Task: estimate the rev-vdW-DF2 result for the surface step SiH<sub>2</sub>I<sub>2</sub>* → SiH<sub>2</sub>I* + I* on the Ni termination of δ-Ni<sub>2</sub>Si(100) (cell axes b < a < c) covered beforehand with 2.9 CH<sub>2</sub>CHCH<sub>2</sub> per nm² (surface cell area 1.05 nm²) (remark: this method missed its lab check on clean surfaces' barriers; the layer rearranges into a higher form than its reference, and a lower one may exist; the barrier may be too high, as the path starts above the reactants' lowest state; the saddle has no imaginary mode on a rigid slab; the barrier may be too low, as DFT didn't follow the whole path).
Answer: reverse activation energy relative to the separately adsorbed products 1.50 eV